Computed values

When WMo2CrN4 in P3m1, trigonal (-1.5% biaxial strain in the (0001) plane) is calculated with LDA (VWN) (remark: doubtful), the density of states within about 0.2 eV of the Fermi energy is 0.481 states/eV per atom.
When PtNi3GeSi3 in Pm is calculated with DFT (LDA), the density of states within about 0.2 eV of the Fermi energy is 0.301 states/eV per atom.
We ran WC on PrY in R-3m, rhombohedral (remark: not the ground state) and found that its density of states within about 0.2 eV of the Fermi energy is 6.325 states/eV per atom, its Fermi-surface average of vF is 0.770 10⁵ m/s, its spin polarization around the Fermi energy is 78.20 % and its largest atomic spin magnetic moment is 2.243 μ_B.
When TaNbTe4 in P-6m2, hexagonal is calculated with DFT (LDA), the density of states within about 0.2 eV of the Fermi energy is 0.981 states/eV per atom.
We ran DFT (r2SCAN) on MoTaSe4 in P-6m2, hexagonal and found that its density of states within about 0.2 eV of the Fermi energy is 0.413 states/eV per atom.
When ZrTaVSi6 in P2, monoclinic (+1.5% uniaxial strain along [010], other dimensions held) is calculated with DFT (PBE), the density of states within about 0.2 eV of the Fermi energy is 0.292 states/eV per atom, the elastic strain energy is 4.026 meV atom⁻¹ and the uniaxial stress σ (positive in tension) is 5.877 GPa.
When Si2CSn in Pmm2, orthorhombic (at 6 GPa) is calculated with DFT (PBE), the density of states within about 0.2 eV of the Fermi energy is 0.246 states/eV per atom and the Fermi-surface average of vF is 8.565 10⁵ m/s.
We ran DFT (PBE) on hcp scandium in P63/mmc, hexagonal (at 1.5 GPa) and found that its density of states within about 0.2 eV of the Fermi energy is 1.964 states/eV per atom and its Fermi-surface average of vF is 2.372 10⁵ m/s.
We ran BLYP on PbAl7 in P4/mmm, tetragonal (remark: doubtful) and found that its density of states within about 0.2 eV of the Fermi energy is 0.479 states/eV per atom.
When Zr2Ti3 in R-3m, rhombohedral is calculated with PW91, the density of states within about 0.2 eV of the Fermi energy is 1.863 states/eV per atom.
When RbBi in P4/mmm, tetragonal is calculated with DFT (r2SCAN), the density of states within about 0.2 eV of the Fermi energy is 0.356 states/eV per atom and the Fermi-surface average of vF is 10.69 10⁵ m/s.
When B1 niobium carbide is calculated with WC, the density of states within about 0.2 eV of the Fermi energy is 0.362 states/eV per atom and the Fermi-surface average of vF is 8.154 10⁵ m/s.
We ran WC on a sheet of Cr2Te2P (remark: not the ground state) and found that its density of states within about 0.2 eV of the Fermi energy is 0.596 states/eV per atom, its spin polarization around the Fermi energy is 48.92 % and its largest atomic spin magnetic moment is 2.474 μ_B.
When WZrSe4 in P3m1, trigonal (on the lattice of WPtSe4) is calculated with vdW-DF-C09, the density of states within about 0.2 eV of the Fermi energy is 0.343 states/eV per atom.
When CuCo2BiO4 in C2/m, monoclinic (at 5 GPa) is calculated with DFT (r2SCAN) (remark: doubtful), the density of states within about 0.2 eV of the Fermi energy is 0.248 states/eV per atom.
When SrPt2As2 in P4/nmm, tetragonal (-1.6% biaxial strain in the (100) plane) is calculated with DFT (PBEsol), the density of states within about 0.2 eV of the Fermi energy is 0.545 states/eV per atom and the average of the two in-plane principal stresses (tension taken as positive) is -2.312 GPa.
We ran DFT (PBEsol) on gallium arsenide in Fm-3m, cubic (on the lattice of InAs) and found that its density of states within about 0.2 eV of the Fermi energy is 0.678 states/eV per atom and its Fermi-surface average of vF is 8.619 10⁵ m/s.
When VZn3 in Pm-3m, cubic is calculated with WC, the density of states within about 0.2 eV of the Fermi energy is 0.454 states/eV per atom and the Fermi-surface average of vF is 3.837 10⁵ m/s.
When LaAuSi in I41md, tetragonal (on the lattice of LaNiSi) is calculated with DFT (PBEsol), the density of states within about 0.2 eV of the Fermi energy is 0.693 states/eV per atom.
When VCrB7C in Pm (+2.25% biaxial strain in the (001) plane) is calculated with DFT (r2SCAN), the density of states within about 0.2 eV of the Fermi energy is 0.134 states/eV per atom.
When iron in Fm-3m, cubic is calculated with DFT (r2SCAN) (remark: doubtful), the density of states within about 0.2 eV of the Fermi energy is 1.577 states/eV per atom and the Fermi-surface average of vF is 3.820 10⁵ m/s.
We ran rVV10 on Hf3Co3GeSi2 in P-62m, hexagonal (on the lattice of Ti3Co3GeSi2) and found that its density of states within about 0.2 eV of the Fermi energy is 0.602 states/eV per atom.
We ran RPBE on TiWCO in R3m, rhombohedral and found that its density of states within about 0.2 eV of the Fermi energy is 0.263 states/eV per atom and its Fermi-surface average of vF is 5.161 10⁵ m/s.
When TaNbW2 in P2/m, monoclinic (+2% biaxial strain in the (001) plane) is calculated with DFT (PBEsol), the density of states within about 0.2 eV of the Fermi energy is 0.698 states/eV per atom, the elastic strain energy is 14.02 meV atom⁻¹ and the average of the two in-plane principal stresses (tension taken as positive) is 7.014 GPa.
When LiPd3 in Pm-3m (on the lattice of LiAu3) is calculated with WC, the density of states within about 0.2 eV of the Fermi energy is 1.043 states/eV per atom and the Fermi-surface average of vF is 2.998 10⁵ m/s.
We ran DFT (PBE) on NiRu in P4/mmm, tetragonal and found that its density of states within about 0.2 eV of the Fermi energy is 1.267 states/eV per atom and its Fermi-surface average of vF is 4.037 10⁵ m/s.
We ran rSCAN on SnGe in F-43m, cubic (remark: doubtful) and found that its density of states within about 0.2 eV of the Fermi energy is 0.017 states/eV per atom.
When Cd2Bi in P63/mmc (at 3 GPa) is calculated with r2SCAN+SOC (remark: doubtful), the density of states within about 0.2 eV of the Fermi energy is 0.466 states/eV per atom.
We ran r2SCAN+rVV10 on TaW3Ag in Cm (+1% uniaxial strain along [001]) (remark: doubtful: the average over energy may be far from the value at the Fermi level itself, and can even change the other way) and found that its density of states within about 0.2 eV of the Fermi energy is 0.620 states/eV per atom.
When La4TiCAs4 in P-6m2, hexagonal (at 6 GPa) is calculated with optB86b-vdW (remark: doubtful), the density of states within about 0.2 eV of the Fermi energy is 0.329 states/eV per atom.
We ran DFT (PBE) on RhPtAl2 in P4/mmm (-2.25% biaxial strain in the (001) plane, other dimensions held) and found that its density of states within about 0.2 eV of the Fermi energy is 0.433 states/eV per atom and its Fermi-surface average of vF is 5.432 10⁵ m/s.
When CdSn3O4 in Pmm2 is calculated with PBE+D3(BJ) (remark: doubtful), the density of states within about 0.2 eV of the Fermi energy is 0.086 states/eV per atom.